WCrS2Se2 in P3m1, trigonal, Sb-for-S substitution (next to 3 Cr), 1-in-8 doping, with -2% equibiaxial strain parallel to (0001); PBE+D3(BJ); substitutional energy: 1.9 eV
ordered NiGe0.25Si0.75 in Pm, monoclinic, As-for-Si substitution (site 1 of 3), sublattice concentration 1/12; LDA (remark: doubtful: it includes the strain energy of another functional's geometry); substitutional energy: 0.8 eV
RuO2 in P42/mnm, N substituting for O, 1 in 16; r2SCAN; substitutional energy: 2.6 eV
intermetallic NbWAl10 in P312, trigonal, Ta-for-Nb substitution, sublattice concentration 1/4; PBE; substitutional energy: 0.3 eV
ordered Hf0.25Zr0.25Ti0.5Si2 in Cm, monoclinic, Nb-for-Ti substitution, sublattice concentration 1/4; PBEsol; substitutional energy: 0.5 eV
lithium titanium tungsten oxide (Li2TiWO6) in R3, rhombohedral, Mo-for-W substitution, sublattice concentration 1/4; WC (remark: doubtful: it includes the strain energy of another functional's geometry); substitutional energy: 1.0 eV
ordered Sn0.5Si0.5O2 in Cmmm, orthorhombic, Cl-for-O substitution (3-fold site), sublattice concentration 1/16; r2SCAN (remark: doubtful: it includes the strain energy of another functional's geometry); substitutional energy: 7.0 eV
Cd5ZnS5Se in P2, monoclinic, Cl-for-S substitution (site 2 of 3), sublattice concentration 1/10; SevenNet-l3i5 (machine-learned potential); substitutional energy: -0.3 eV
ThAu2Al2 in Cmme, Cd substituting for Au (5-fold site), 1 in 12; PBEsol; substitutional energy: 1.6 eV
ordered Sn0.5Ge0.5Se2 in P-3m1, trigonal, Bi-for-Sn substitution, sublattice concentration 1/4; SevenNet-0 (machine-learned potential) (remark: doubtful: it includes the strain energy of another functional's geometry); substitutional energy: 0.9 eV
intermetallic Li4Au2GaPb in R3m, rhombohedral, Sn-for-Pb substitution, sublattice concentration 1/4; RPBE+D3 (remark: doubtful: it includes the strain energy of another functional's geometry); substitutional energy: -0.4 eV
cubic SrTiO3 in Pm-3m, cubic, K-for-Sr substitution, sublattice concentration 1/7; SevenNet-0 (machine-learned potential); substitutional energy: 3.8 eV